crystal & space group & case & theory & remark & result \\
\hline
tetragonal Be$_3$B$_2$O$_6$ & P4$_2$/mnm & ε_[100] = -3%, uniaxial & DFT (PBEsol) & - & ΔE vs. the undeformed cell 4.400 meV per atom; longitudinal stress in uniaxial tension (+) or compression (−) -6.953 GPa \\
CuPt-ordered InGaP2 & R3m & -1.5% biaxial strain in the (0001) plane & MACE-MPA-0 (machine-learned potential) & - & ΔE vs. the undeformed cell 4.869 meV per atom; ⟨σ$_∥$⟩ (tension positive) -2.199 GPa \\
orthorhombic Si$_2$CN$_4$ & Aea2 & ε$_{biax}$ = -2.4% in the (001) plane & GFN1-xTB (tight binding) & - & ΔE vs. the undeformed cell 16.37 meV per atom; ⟨σ$_∥$⟩ (tension positive) -7.508 GPa \\
TaNbO5 & Pmc21 & -3% uniaxial strain along [100] & SevenNet-0 (machine-learned potential) & - & ΔE vs. the undeformed cell 9.386 meV per atom; longitudinal stress in uniaxial tension (+) or compression (−) -7.409 GPa \\
rhombohedral Sc$_2$In$_2$Al$_3$N$_7$ & R3m & ε$_{biax}$ = -2% in the (0001) plane & CHGNet 0.3.0 (machine-learned potential) & - & ΔE vs. the undeformed cell 9.662 meV per atom; ⟨σ$_∥$⟩ (tension positive) -7.155 GPa \\
tetragonal Mn$_3$FeNi$_4$ & P4/mmm & (001) biaxial strain, ε$_∥$ = +2%, ε$_⊥$ = 0 & PET-OMat-S (machine-learned potential) & - & ΔE vs. the undeformed cell 8.289 meV per atom; ⟨σ$_∥$⟩ (tension positive) 5.405 GPa \\
hexagonal In$_2$TeSe & P-6m2 & (0001) biaxial strain, ε$_∥$ = +4.5%, ε$_⊥$ = 0 & DFT (LDA) & - & ΔE vs. the undeformed cell 29.60 meV per atom; ⟨σ$_∥$⟩ (tension positive) 3.059 GPa \\
rhombohedral HfTi$_3$NbN$_5$ & R3m & ε$_{biax}$ = +1% in the (0001) plane & SevenNet-0 (machine-learned potential) & - & ΔE vs. the undeformed cell 1.726 meV per atom; ⟨σ$_∥$⟩ (tension positive) 2.719 GPa \\
Ba2TiSnO6 & P4/mmm & +2.4% biaxial strain in the (001) plane & DFT (PBEsol) & - & ΔE vs. the undeformed cell 14.14 meV per atom; ⟨σ$_∥$⟩ (tension positive) 6.995 GPa \\
Ti4GaAl3 & Pmmm & +1.5% biaxial strain in the (010) plane & DFT (r2SCAN) & doubtful: it includes the strain energy of another functional's geometry & ΔE vs. the undeformed cell 8.365 meV per atom \\
orthorhombic Sn$_2$Si$_3$CGe$_4$ & Imm2 & (001) biaxial strain, ε$_∥$ = +2%, ε$_⊥$ = 0 & GFN1-xTB (tight binding) & - & ΔE vs. the undeformed cell 9.815 meV per atom; ⟨σ$_∥$⟩ (tension positive) 3.473 GPa \\
monoclinic W$_3$MoSe$_6$Te$_2$ & Pm & (001) biaxial strain, ε$_∥$ = -2.4%, ε$_⊥$ = 0 & SevenNet-l3i5+D3(BJ) (machine-learned potential) & - & ΔE vs. the undeformed cell 15.60 meV per atom; ⟨σ$_∥$⟩ (tension positive) -5.117 GPa \\
SnO & - & two-dimensional structure, uniaxially strained by +4% along a shortest lattice vector, transverse dimensions unchanged & PET-OMAD-S (machine-learned potential) & - & ΔE vs. the undeformed cell 6.725 meV per atom; 2D uniaxial stress σ (positive in tension) 1.466 N/m \\
Pb5Sn2S5Se2 & R3m & -1.5% biaxial strain in the (10-10) plane & DFT (LDA) & - & ΔE vs. the undeformed cell 3.680 meV per atom; ⟨σ$_∥$⟩ (tension positive) -1.603 GPa \\
stannite-type CuZn$_2$GaS$_4$ & - & ε_[001] = -0.75%, uniaxial & DFT (LDA) & - & ΔE vs. the undeformed cell 0.212 meV per atom; longitudinal stress in uniaxial tension (+) or compression (−) -0.493 GPa \\
hexagonal Si$_3$As$_3$N & P6$_3$/m & ε$_{biax}$ = -1.5% in the (0001) plane & DFT (r2SCAN) & - & ΔE vs. the undeformed cell 3.871 meV per atom; ⟨σ$_∥$⟩ (tension positive) -1.992 GPa \\
Ga5AlP3As3 & Pm & +3.6% biaxial strain in the (010) plane & PET-OMAD-S+D3(BJ) (machine-learned potential) & - & ΔE vs. the undeformed cell 25.58 meV per atom; ⟨σ$_∥$⟩ (tension positive) 5.305 GPa \\
HfSSe & P3m1 & -1.5% uniaxial strain along [1-100] & rev-vdW-DF2 & - & ΔE vs. the undeformed cell 2.161 meV per atom; longitudinal stress in uniaxial tension (+) or compression (−) -2.006 GPa \\
tetragonal CaZnO$_2$ & P-4m2 & ε$_{biax}$ = -1.5% in the (001) plane & rigid-ion Morse (force field) & doubtful: it relaxed to a cell whose proportions differ from the given one's by over 8% & ΔE vs. the undeformed cell 4.694 meV per atom; ⟨σ$_∥$⟩ (tension positive) -3.664 GPa \\
Hg4Se3S & P-43m & -2.4% biaxial strain in the (001) plane & DFT (PBEsol) & - & ΔE vs. the undeformed cell 4.099 meV per atom; ⟨σ$_∥$⟩ (tension positive) -0.981 GPa \\
monoclinic BaSb$_2$ & P2$_1$/m & ε_[001] = +1.2%, uniaxial & DFT (PBEsol) & - & ΔE vs. the undeformed cell 0.339 meV per atom; longitudinal stress in uniaxial tension (+) or compression (−) 0.258 GPa \\
InGa4P3As2 & R3m & +3% uniaxial strain along [0001], other dimensions held & PET-OMAD-S (machine-learned potential) & - & ΔE vs. the undeformed cell 8.405 meV per atom; longitudinal stress in uniaxial tension (+) or compression (−) 3.958 GPa \\
orthorhombic Ga$_2$AlP$_3$ & Imm2 & shear strain of +6.75% between the [001] and [100] directions & GFN1-xTB (tight binding) & - & ΔE vs. the undeformed cell 15.71 meV per atom; shearing stress 3.386 GPa \\
orthorhombic Ta$_6$NbC$_7$ & Immm & ε$_{biax}$ = -1% in the (010) plane & PET-OMat-S (machine-learned potential) & - & ΔE vs. the undeformed cell 5.301 meV per atom; ⟨σ$_∥$⟩ (tension positive) -7.766 GPa \\